## HfTi$_{2}$V$_{2}$N$_{5}$ (I4/mmm)
GGA-PBEsol results
ΔE$_{f}$: -1.57 eV atom⁻¹

## Ga6PAs2Sb3 (Cm)
PBEsol0 results
theoretical widest band gap in the vicinity of the Fermi level: 1.400 eV
theoretical HOMO-LUMO energy gap ΔE$_{HL}$: 1.400 eV

## Sr$_{4}$TiRuO$_{8}$ (Cmmm)
BEEF-vdW results
density of states N(E) averaged over approximately E$_{F}$ ± 0.4 eV: 0.251 states/eV per atom
near-E$_{F}$ spin polarization: -95.00 %
maximum local spin moment: 1.367 μ_B

## CuAl2O4 (Fd-3m), Ir substituting for Al, 6.25% Ir
r²SCAN results
near-E$_{F}$ spin polarization: -90.99 %
total spin moment per cell: 8 μ_B
maximum local spin moment: 0.645 μ_B

## (0001) Ba$_{2}$Sr$_{7}$ surface (P$\bar{3}$m1), thickness t = 12.3 Å
HSE results
work function φ: 2.53 eV

## Ga$_{5}$SiP$_{2}$As$_{3}$Sb (P1), small pair separation
CHGNet 0.3.0 (machine-learned potential) results
pairwise interaction energy ΔE$_{int}$ (positive = repulsive): -0.001 eV

## L12 TiRh$_{3}$, Cu atom occupying a Rh lattice site, 1-in-24 replacement
DFT-LDA results
density of states N(E) averaged over approximately E$_{F}$ ± 0.4 eV: 0.893 states/eV per atom

## Au$_{8}$In$_{3}$ (C2/m), Sn atom occupying an In lattice site (next to 11 Au and 1 In), 1-in-9 replacement
r2SCAN-L results
density of states N(E) averaged over approximately E$_{F}$ ± 0.4 eV: 0.294 states/eV per atom